First-principles data

r2SCAN on r2SCAN+rVV10 geometries gives the reaction In-O + HBr → In-Br + H-O of one molecule with one In-O bond in amorphous In2O3 (at one 2.24 Å bond picked as typical, with the attacked In bonded to 6 O, and the leaving O to 4 In at angles of 90°, 110° and 167° to the bond) (remark: the same calculation in r2SCAN+rVV10 missed its lab check on reaction energies; a learned potential made the glass; other bonds change too; the search is unsure in glasses with a metal; the molecule falls apart with no barrier; the energy may include a settling of the glass) a reaction energy relative to the gas-phase molecule and the pristine glass (negative = exothermic) of 1.92 eV.